Calculated properties

## TiSi2-type TiGe2, -2.25% biaxial strain parallel to (001)
r²SCAN results
maximum first-shell bond length around germanium: 2.838 angstrom
(001) out-of-plane strain: 1.067 %

## GeSc2Se2Te2 in Imm2, #44
GGA-PBE results
remark: doubtful
maximum first-shell bond length around germanium: 3.207 angstrom

## MnP-type NiGe, uniaxially strained by +1.6% along [100]
GGA-PBEsol results
maximum first-shell bond length around germanium: 2.486 angstrom
mean lateral strain ε_lat: -0.584 %

## PdNiGe2 in Pmn21
GGA-PBEsol results
maximum first-shell bond length around germanium: 2.880 angstrom

## GeSi3C3Sn in Cm, #8, -0.5% biaxial strain parallel to (100)
r²SCAN results
maximum first-shell bond length around germanium: 2.494 angstrom
(100) out-of-plane strain: 0.138 %

## W5Ge3Si7 in Fmm2, #42, +0.75% biaxial strain parallel to (001)
GGA-PBE results
maximum first-shell bond length around germanium: 2.732 angstrom
(001) out-of-plane strain: -0.285 %

## SnSi3C2Ge2 in Pm, #6, under +2.4% shear between [001] and [010]
r²SCAN results
remark: doubtful: a label or description may not fit the structure that was computed
maximum first-shell bond length around germanium: 3.137 angstrom

## CoPtGeSi in Pmc21, #26, uniaxially strained by -3% along [100]
GGA-PBE results
maximum first-shell bond length around germanium: 2.832 angstrom
mean lateral strain ε_lat: 1.147 %

## GeSi3 in Fmm2, -2% biaxial strain in the (100) plane
GGA-PBE results
maximum first-shell bond length around germanium: 2.427 angstrom
(100) out-of-plane strain: 1.040 %

## GeSi2O6 in C222, -0.5% uniaxial strain along [001]
r²SCAN results
maximum first-shell bond length around germanium: 1.726 angstrom
mean lateral strain ε_lat: 0.229 %

## Ti3MoSi3Ge in Pm, -1% uniaxial strain along [100]
r²SCAN results
maximum first-shell bond length around germanium: 2.914 angstrom
mean lateral strain ε_lat: 0.221 %

## SnGeTe2 in Pm, +1% biaxial strain in the (001) plane
GGA-PBE results
maximum first-shell bond length around germanium: 2.887 angstrom
(001) out-of-plane strain: -0.107 %

## Pt2GeSi in Pmn21, #31, uniaxially strained by -0.75% along [010]
GGA-PBEsol results
maximum first-shell bond length around germanium: 2.944 angstrom
mean lateral strain ε_lat: 0.268 %

## Ge7Si in C2/m, +0.5% biaxial strain in the (001) plane
GGA-PBEsol results
maximum first-shell bond length around germanium: 2.475 angstrom
(001) out-of-plane strain: -0.234 %

## HfMn3Fe3Ge6 in P2, +1% uniaxial strain along [100]
GGA-PBEsol results
maximum first-shell bond length around germanium: 2.719 angstrom
mean lateral strain ε_lat: -0.218 %

## Sn3GeO8 in Immm, #71, +0.5% biaxial strain parallel to (100)
r²SCAN results
maximum first-shell bond length around germanium: 1.978 angstrom
(100) out-of-plane strain: -0.331 %

## Pt4GeSi3 in Pm, #6, uniaxially strained by -1% along [100]
GGA-PBEsol results
maximum first-shell bond length around germanium: 2.901 angstrom
mean lateral strain ε_lat: 0.336 %

## Si4C3Ge in Amm2, #38, uniaxially strained by +2.4% along [010]
r²SCAN results
maximum first-shell bond length around germanium: 2.235 angstrom
mean lateral strain ε_lat: -0.564 %

## GeSiN2O in P21, #4, +2.4% biaxial strain parallel to (001)
GGA-PBEsol results
maximum first-shell bond length around germanium: 1.853 angstrom
(001) out-of-plane strain: -1.273 %

## Si8C7Ge in Pm, -0.5% biaxial strain in the (001) plane
GGA-PBE results
maximum first-shell bond length around germanium: 2.256 angstrom
(001) out-of-plane strain: 0.148 %

## GeSn5N8 in Pm, #6, +3% biaxial strain parallel to (001)
GGA-PBE results
maximum first-shell bond length around germanium: 1.998 angstrom
(001) out-of-plane strain: -2.878 %

## Sn2Ge2SeTe3 in Cm, #8, uniaxially strained by -1% along [001]
GGA-PBE results
maximum first-shell bond length around germanium: 3.310 angstrom
mean lateral strain ε_lat: 0.204 %

## KCsGe2Br6 in Pm, #6, uniaxially strained by -2% along [100]
r²SCAN results
maximum first-shell bond length around germanium: 2.500 angstrom
mean lateral strain ε_lat: 0.682 %

## orthorhombic MgGeN2 in Pna21, #33, uniaxially strained by +1.5% along [001]
GGA-PBEsol results
maximum first-shell bond length around germanium: 1.877 angstrom
mean lateral strain ε_lat: -0.324 %